## tetragonal Al2 Co1 Rh1 (P4/mmm, #123), palladium at the rhodium position, doped with 25% palladium
r²SCAN results
density of states within about 0.4 eV of the Fermi energy: 0.279 states/eV per atom
degree of spin polarisation around EF: 41.18 %
net spin magnetization integrated over the cell: 2.243 μB
max. atomic spin moment ms: 0.783 μB

## Mo1 Re1 S6 W1, free-standing 2D crystal
GGA-PBE results
density of states within about 0.4 eV of the Fermi energy: 0.477 states/eV per atom

## orthorhombic Hf1 O4 V1 (Pmc2_1, #26)
LAK results
density of states within about 0.4 eV of the Fermi energy: 0.113 states/eV per atom
degree of spin polarisation around EF: 99.80 %
max. atomic spin moment ms: 1.062 μB

## orthorhombic Si4 Ta1 Ti3 (Pmmm, #47), arsenic at the silicon position (site 2 of 2), doped with 6.25% arsenic
GGA-PBEsol results
density of states within about 0.4 eV of the Fermi energy: 0.590 states/eV per atom